compound; symmetry; case; functional; remark; electron effective mass [electron masses]
ordered Sn0.25Si0.75O2; P2/m; ε_[001] = +0.75%, uniaxial; vdW-DF; -; 0.48
Ge1 O8 Ti3; P2; lattice fixed to that of Sn3GeO8; revPBE; -; 1.50
ordered CuIn0.5Al0.5O2; C2/m; -; PBE+U+D3; -; 0.46
cotunnite-type stannous chloride; Pnma; (100) plane strained biaxially by +1.5%; rev-vdW-DF2; doubtful; 1.21
molybdenum disulfide (MoS2); -; nanosheet, biaxial in-plane strain ε = -2.4%; DFT-LDA; -; 0.72
ordered Cd0.25Zn0.75S0.625Se0.375; P3m1; -; GGA-PBEsol; -; 0.12
Ca1 O6 Pb1 Ti2; R3m; -; optB86b-vdW; -; 1.14
berlinite (AlPO4); P3121; +3% uniaxial strain along [11-20]; GGA-PBEsol; -; 0.52
ordered W0.75Mo0.25S2; Imm2; (010) plane strained biaxially by -0.8%; PBE+D3(BJ); doubtful; 0.51
Ba1 O2 S1 Ti1; Pm; -; DFT-LDA; doubtful; 0.72
Al1 Cu1 O6 Ti2; R3; -; r²SCAN+D3(BJ)-ATM; doubtful; 3.16
ordered WS0.25Se1.75; P3m1; -; PBE+D3(BJ); -; 0.50